{"formula": "bare m-HfO2(001) surface", "case": "C atom (bonded to 2 C and O) of intact adsorbed hexafluoroacetylacetone (enol), adsorbed at a surface density of 0.95 × 10¹⁴ per cm²", "xc": "HSE06 ΔSCF on r2SCAN+rVV10 geometries", "remark": "not checked against measurements; the surface is metastable, as it has a lower form; at best metastable, as a reacted form is lower; a bond of the surface opens", "C 1s core-level shift (CLS) with respect to the C atom of the free Hhfac molecule that is bonded to O and 2 C and lies 1.23, 1.43 and 1.54 Å from its heavy neighbours [eV]": -2.04}
{"formula": "AlN(0001) surface with three F atoms per four surface Al atoms", "case": "C atom (bonded to 2 O and C) of intact adsorbed acetic acid, adsorbed at a surface density of 1.00 × 10¹⁴ per cm²", "xc": "PBEsol ΔSCF on r2SCAN+rVV10 geometries", "remark": "not checked against measurements; the slab has an unscreened polarization field; a bond of the surface opens; less sure, as electrons probably drifted into a level that the hole pulls down", "C 1s binding energy shift relative to C bonded to 2 O and C in gas-phase AcOH [eV]": 1.18}
{"formula": "hydroxylated wurtzite ZnO(10-10), with 3.0 terminal OH, 3.0 bridging OH and 3.0 H2O per nm²", "case": "C atom (in C9H24HfN3; bonded to 3 H and N; 1.7 Å above the adsorbate-free surface's top heavy atom; one of 2 alike) of the adsorbed product of the step O-H* + Hf(NEtMe)4 → O-Hf(NEtMe)3* + HNEtMe, coverage 0.75 per nm²", "xc": "r2SCAN ΔSCF on r2SCAN+rVV10 geometries", "remark": "not checked against measurements; the product may have lower forms", "core-level C 1s binding-energy shift relative to C bonded to 3 H and N in gaseous Hf(NEtMe)4, a mean over 4 such atoms [eV]": -1.24, "initial state contribution to the C 1s XPS shift relative to C bonded to 3 H and N in Hf(NEtMe)4 vapour, mean of 4 such atoms [eV]": -0.29, "final-state (screening) contribution to the C 1s core-level shift relative to C bonded to 3 H and N in gaseous Hf(NEtMe)4, a mean over 4 such atoms [eV]": -0.95}
{"formula": "clean (111) surface of Cu2O", "case": "C atom (bonded to 2 O and C) of intact adsorbed acetic acid, adsorbed at a surface density of 0.81 × 10¹⁴ per cm²", "xc": "r2SCAN ΔSCF on r2SCAN+rVV10 geometries", "remark": "not checked against measurements; another termination may be more stable; the surface is metastable, as it has a lower form; includes a rearrangement of the slab; less sure, as electrons probably drifted into a level that the hole pulls down", "C 1s binding energy shift relative to C bonded to 2 O and C in gas-phase AcOH [eV]": -1.86, "relaxation contribution to the C 1s chemical shift, referenced to carbon bonded to 2 O and one C in the free AcOH molecule [eV]": -3.32}
{"formula": "amorphous SiO2 surface with OSiMe3 and OH densities of 2.1 and 2.1 nm⁻², respectively", "case": "C atom (in C2H4O; bonded to H, O and C, and to C of the surface) of reacted MeCHO (turned into C3H7O (with CH3 from the slab, on Si)), adsorbed at a surface density of 0.69 × 10¹⁴ per cm²", "xc": "r2SCAN ΔSCF on r2SCAN+rVV10 geometries", "remark": "not checked against measurements; one small patch, and a learned potential made the glass; the surface is metastable, as it has a lower form; other products may be lower", "core-level C 1s binding-energy shift (relative to C bonded to H, O and C in gaseous MeCHO) [eV]": -2.75, "initial-state part of the C 1s shift (relative to C bonded to H, O and C in gaseous MeCHO) [eV]": -1.23, "final-state (screening) part of the C 1s shift (relative to C bonded to H, O and C in gaseous MeCHO) [eV]": -1.52}
{"formula": "bare Ir(111) surface", "case": "C atom (bonded to 2 H, N and C; one of 4 alike) of intact adsorbed Hf(NEtMe)4, adsorbed at a surface density of 0.63 × 10¹⁴ per cm²", "xc": "r2SCAN ΔSCF on r2SCAN+rVV10 geometries", "remark": "not checked against measurements; a charge-transfer final state, so the main line may lie higher", "core-level C 1s binding-energy shift (relative to C bonded to 2 H, N and C in gaseous Hf(NEtMe)4, after adding the adsorbate-free surface's work function) [eV]": 0.24, "final-state (screening) part of the C 1s shift (relative to C bonded to 2 H, N and C in gaseous Hf(NEtMe)4, after adding the adsorbate-free surface's work function) [eV]": -1.42}
{"formula": "bare Mo(110) surface", "case": "C atom (bonded to 3 C and O) of intact adsorbed tBuOH, adsorbed at a surface density of 0.89 × 10¹⁴ per cm²", "xc": "PBEsol ΔSCF on r2SCAN+rVV10 geometries", "remark": "not checked against measurements", "core-level C 1s binding-energy shift (relative to C bonded to O and 3 C in gaseous tBuOH, after adding the adsorbate-free surface's work function) [eV]": -0.51}
{"formula": "C", "sg": "Fd-3m, #227", "case": "Pt on a lattice site, charge 0, atom: C with 4 C at 1.53 to 1.59 Å, 2.7 Å from the defect", "xc": "PBEsol ΔSCF on r2SCAN geometries", "remark": "such values missed their lab check; the ground state's spin is unsure; one k-point can split like atoms by about 0.3 eV", "C 1s XPS chemical shift relative to the defect-free host [eV]": 0.22}